DFT results

Mg diffusing along the Cu(111)/TiN(111) CSL interface (N termination) (4:3 coincidence cell, rotation angle 30°, TiN strained by -2.4% and -2.4%) was studied in RPBE (remark: the same calculation in r2SCAN missed its lab check; an idealized interface), where its energy of the substitutional Mg above the most stable state of Mg there equals 0.10 eV and its energy of the pair of substitutional Mg and a vacancy on Cu sites above the most stable state of Mg there equals 0.00 eV.